H6 K1 Mn1 Na1 in F-43m by LDA (VWN) (remark: doubtful: it includes the strain energy of another functional's geometry) -> energy relative to the composition-weighted average of K₂MnH₆ and Na₂MnH₆ in their Fm-3m forms 15.66 meV atom⁻¹